| Crystal | System | Functional | Remark | C_Q (e²qQ/h) of ¹⁷O [MHz] | EFG asymmetry parameter η |
|---|---|---|---|---|---|
| melt-quenched amorphous InGaZnO₄ (quench rate 3 K/ps) | O atom (bonded to 2 In and 2 Zn; 3.88 Å from the defect) at interstitial H (charge +1; as a hydroxyl; nearest metals Ga at 2.3 Å, In at 2.5 Å, In at 2.8 Å, In at 3.1 Å and Zn at 3.2 Å) | DFT (r2SCAN) | such values missed their lab check; a learned potential made the glass | 1.18 | 0.53 |